thermal ALD of Ru on Ru(0001) from Ru(PhEt)(chd), then O2, then NH3 (doses: 10 Pa for 2 s then 100 Pa for 10 s then 100 Pa for 10 s, with 5 s purges, PhEt: ethylbenzene, chd: 1,3-cyclohexadiene) was studied in a mean-field microkinetic model on r2SCAN+rVV10//rev-vdW-DF2 (worse than guessing on published processes) (remark: this model missed its lab check; the model has no sink for the precursor's carbon, so any that stays limits growth; self-limited growth), where its net Ru gain per ALD cycle at a substrate temperature of 400 °C equals 2.6 atoms/nm².